Formula, Symmetry, Case, Functional, Ionization energy [eV], expt.
SiO₂(110) slab, I-4, 6.3 Å slab, DFT (PBE), 8.1, SiO2 (amorphous): ionisation energy 9.4 eV
Ga₂AlIn₃P₃As₃(10-10) slab, P31m, 6.2 Å slab, HSE06@PBE, 5.7, -
In4AlP4As, R3m, "(11-20) surface, 4.1 Å film", DFT (PBEsol), 5.5, -
AlInAsP(11-20) slab, P3m1, 6.2 Å slab, DFT (PBE), 5.5, -